DFT results

Calculations on the (110) surface plane of Nb₂Ti (I4/mmm) (11.5 Å film) with DFT-HSE06 (remark: doubtful: it includes the strain energy of another functional's geometry) yield an E_surf of 2.07 J/m².
Calculations on Cr₅MgTe₃Se₅ (Cm) with SevenNet-0 (machine-learned potential) yield an enthalpy of formation of -0.51 eV/atom.
Calculations on ordered YTa₀.₅Nb₀.₅Se₄ (C2) with DFT-PBEsol yield a computed band gap of 0.00 eV.
Calculations on Cu₂Au₃ (I4/mmm) with HISS (remark: doubtful) yield a density of states within about 0.4 eV of the Fermi energy of 0.197 states/eV per atom.
Calculations on the (100) surface of Ca2MoO5 (C2) (12.9 Å film) with DFT-HSE06 yield an ionization energy of 6.30 eV.
With rVV10, we obtain for 4Ha-NbSe₂ a density of states within about 0.4 eV of the Fermi energy of 0.763 states/eV per atom.
With PET-OMAD-S (machine-learned potential), we obtain for Se-site P (P_{Se}) (site 1 of 2) in 4Hb-TaSe₂ (1 in 24) (remark: doubtful: it includes the strain energy of another functional's geometry) a ΔE_sub of 0.91 eV.
With DFT-HSE06, we obtain for a neutral S vacancy (V_{S}) (site 2 of 3) in a sheet of Nb₂FeS₆ (27-atom cell) a work function φ of 5.66 eV.
Calculations on Mn substituting for Cu in Cu3Sn (P63/mmc) (8.33% Mn) with DFT-r2SCAN yield a density of states within about 0.4 eV of the Fermi energy of 0.273 states/eV per atom, a spin polarisation near the Fermi level of -5.24 %, a total spin magnetic moment of the cell of 3.795 μ_B and a largest on-site spin moment of 3.839 μ_B.
With DFT-r2SCAN, we obtain for the neutral C interstitial (Cᵢ) in Co₃ZrSi₂ (P6/mmm) (36-atom cell, from the pure elements) a defect formation energy of 1.47 eV.
With DFT-PBEsol, we obtain for In substituting for Cu (site 2 of 2) in Cu3SbS4 (Pmn21) (1 in 12) a ΔE_sub of -0.26 eV.
Calculations on a neutral Fe vacancy in FePt2Ni (P4mm) (32-atom cell) with DFT-PBEsol yield a density of states within about 0.4 eV of the Fermi energy of 1.195 states/eV per atom, a spin polarisation near the Fermi level of -26.62 %, a total spin magnetic moment of the cell of 28.59 μ_B and a largest on-site spin moment of 2.923 μ_B.
Calculations on MgAg2SiSSe3 (Cm) with DFT-PBEsol yield an atomic volume of 23.6 A^3/atom.
Calculations on the (001) surface plane of InSc₂N (Cmcm) (6.7 Å film) with DFT-HSE06 (remark: doubtful: it includes the strain energy of another functional's geometry) yield an E_surf of 1.04 J/m².
With DFT (LDA), we obtain for the (110) surface plane of InPd₂Zr (Fm3̄m) (9.2 Å film) a density of states within about 0.2 eV of the Fermi energy of 0.729 states/eV per atom.
With DFT-HSE06, we obtain for the (112̄0) surface plane of IrTiGe (P6̄m2) (10.6 Å film) (remark: doubtful: it includes the strain energy of another functional's geometry) an E_surf of 2.20 J/m².
With DFT-PBEsol, we obtain for C substituting for N (site 2 of 3) in Sc4In3N7 (R3) (1 in 14) a ΔE_sub of 3.74 eV.
Calculations on the (101) surface plane of HgTi (P4/mmm) (14.4 Å film) with DFT-r2SCAN yield an E_surf of 1.33 J/m².
Calculations on O-site Si (Si_{O}) (site 1 of 3) in γ-Ti₃O₅ (C2/c) (1 in 20) with HSEsol yield a density of states within about 0.4 eV of the Fermi energy of 0.279 states/eV per atom.
Calculations on Cs3KAg2Sb2 (Pm) with DD-PBE0 yield a computed largest energy gap near the Fermi level of 1.883 eV and a computed occupied-unoccupied gap of 1.883 eV.
Calculations on a neutral Ta vacancy (V_{Ta}) in SnTaSe₂ (P6₃/mmc) (32-atom cell) with vdW-DF-cx yield a density of states within about 0.4 eV of the Fermi energy of 0.460 states/eV per atom.
Calculations on Ti-site Ta (Ta_{Ti}) in inverse spinel TiCo₂O₄ (Imma) (1 in 4) with BLYP (remark: not the ground state; doubtful: it includes the strain energy of another functional's geometry) yield a ΔE_sub of 0.75 eV.
With DFT-HSE06, we obtain for NiCoHf₂Si₂Ge₂ (Pm) a density of states within about 0.4 eV of the Fermi energy of 0.300 states/eV per atom and an enthalpy of mixing ΔH_mix from the Pm end members Hf₂CoNiSi₄ and Hf₂CoNiGe₄ of 11.65 meV/atom.
With MACE-MPA-0 (machine-learned potential), we obtain for Ru-site Ta (Ta_{Ru}) in Al₃Ru₂ (I4/mmm) (1 in 10) a ΔE_sub of 1.73 eV.
With DFT-r2SCAN, we obtain for ordered Hg₀.₇₅Zn₀.₂₅S (P4̄3m) a computed largest energy gap near the Fermi level of 0.406 eV and a computed occupied-unoccupied gap of 0.406 eV.
With DFT (LDA), we obtain for the neutral Cu self-interstitial (Cuᵢ) in Al₂CuPt₂Ru (P4̄m2) (24-atom cell, from the pure elements) (remark: doubtful: it includes the strain energy of another functional's geometry) a defect formation energy of -1.39 eV.
With DFT-PBEsol, we obtain for Pd₂Pt₇Ba₃ (C2/m) a density of states within about 0.4 eV of the Fermi energy of 0.530 states/eV per atom.
Calculations on the (110) surface plane of Ga₂AuSc₃ (P4/mmm) (7.2 Å film) with rev-vdW-DF2 (remark: doubtful: it includes the strain energy of another functional's geometry) yield an E_surf of 1.33 J/m².
With DFT-HSE06, we obtain for the (112̄0) surface plane of ordered Ba₀.₅Sr₀.₅Au₂ (P6/mmm) (9.5 Å film) (remark: doubtful: it includes the strain energy of another functional's geometry) an E_surf of 0.68 J/m².
Calculations on P substituting for O (site 2 of 2) in Ca2MgO3 (Immm) (1 in 15) with DFT-HSE06 yield a computed largest energy gap near the Fermi level of 2.389 eV, a computed occupied-unoccupied gap of 1.554 eV, a total spin magnetic moment of the cell of 1 μ_B and a largest on-site spin moment of 0.421 μ_B.
Calculations on the (001) surface of Mn2Fe (C2/m) (11.2 Å film) with DFT-r2SCAN yield a work function φ of 4.90 eV.
With DFT (LDA), we obtain for the (001) surface plane of MnP-type NiSi (13.8 Å film) (remark: doubtful: it includes the strain energy of another functional's geometry) an E_surf of 2.29 J/m².